DFT results

| Compound | System | Functional | Remark | Result |
|---|---|---|---|---|
| beta-gallium oxide | silicon interstitial, defects of charge +4 at 1×10²⁰ cm⁻³, 300 K, single-mode relaxation time approximation, no scattering by free electrons or holes | HSE06 (partly with r2SCAN force constants) + T-matrix and Boltzmann transport | the same calculation in r2SCAN missed its lab check on dopants that give free carriers; the defect's scattering is probably a little low; rough, as a distortion around the defect is nearly unstable | frequency below which phonons carry 50% of the heat 2.2 THz; MFP at the 50% point of the phonon thermal conductivity accumulation function 27 nm |
| amorphous HfOF2 | reaction Hf* + 4 F* + SiH4(g) → Hf vacancy + HfHF3(g) + SiH3F(g) at a top Hf atom (originally bonded to 6 F), simulation cell with a 1.39 nm² cross-section parallel to the surface | rev-vdW-DF2//r2SCAN+rVV10 | r2SCAN+rVV10 missed its lab check on which materials etch; one site of one small amorphous model | overall reaction energy, normalized per atom removed 3.23 eV |
| GaN (gallium nitride) | pair made of a lithium-for-gallium substitution and the beryllium interstitial, charge +1, spin 1/2, about Cs symmetry, nucleus: Ga with 4 N at 1.94 to 1.95 Å, 4.73 Å from the atom with the most spin, mean of 2 alike | r2SCAN on HSE06 geometries | - | e²qQ/h for ⁶⁹Ga -3.00 MHz; local spin population from Voronoi analysis 0.002 electrons |
| Bi_4 on clean W-terminated WC(0001) | most stable structure located, not reacted with the substrate | RPBE | the same calculation in r2SCAN+rVV10 missed its lab check; a larger cell may hold a lower, longer shape | energy gain per atom on clustering of isolated adatoms (positive if clustering is favourable) 0.05 eV; energy to remove one atom from the cluster as an isolated adatom 0.02 eV; mean adsorption energy per atom relative to free atoms (positive = exothermic) 3.54 eV; energy cost of dividing into two surface-bound clusters with 2 and 2 atoms 0.36 eV |